Simulation summary

formula & symmetry & system & functional & work function Φ [eV] & measured \\
\hline
niobium germanide Nb$_3$Ge$_2$ & P6$_3$/mcm & (0001)-oriented surface & DFT (r2SCAN) & 4.04 & - \\
hafnium zirconium carbide HfZrC$_2$ & P4/mmm & (110)-oriented surface & r2SCAN+rVV10 & 4.22 & - \\
intermetallic Ta$_3$Nb$_2$Ru & C2/m & (101)-oriented surface & DFT (r2SCAN) & 4.59 & - \\
CsCl-type YSb & Pm-3m & (211)-oriented surface & r2SCAN+rVV10 & 3.70 & - \\
Tb2Co2Al & Immm & (001) surface & DFT (r2SCAN) & 2.34 & - \\
intermetallic TiBe$_4$ & I4/mmm & (211)-oriented surface & DFT (r2SCAN) & 3.98 & - \\
intermetallic Mn$_2$Ni & Pnma & (010)-oriented surface & DFT (r2SCAN) & 4.44 & - \\
InSb-IV & Cmcm & (100) surface & r2SCAN+rVV10 & 4.27 & InSb (zinc blende, F-43m): work function 4.77 eV \\
cobalt telluride CoTe & P6$_3$/mmc & (11-20)-oriented surface & r2SCAN+rVV10 & 4.82 & - \\
Chevrel-phase LaMo$_6$S$_8$ & - & (01-12)-oriented surface & DFT (r2SCAN) & 5.06 & - \\
holmium aluminum carbide Ho$_3$AlC$_3$ & Pmma & (210)-oriented surface & r2SCAN+D4 & 2.94 & - \\
CuAl2-type Ta2Ni & I4/mcm & (312) surface, no spin & DFT (r2SCAN) & 4.25 & - \\
zirconium palladium silicide ZrPdSi & Pnma & (001)-oriented surface & DFT-PBEsol & 4.27 & - \\
intermetallic Mn$_2$Pd$_3$Sn & C2/m & (010)-oriented surface & DFT (r2SCAN) & 4.42 & - \\
fcc La & - & (311)-oriented surface & r2SCAN+rVV10 & 3.02 & La (phase not stated): work function 3.3 eV (thermionic) \\
GdFe$_2$GeC & Cmcm & (010)-oriented surface & DFT (r2SCAN) & 4.53 & - \\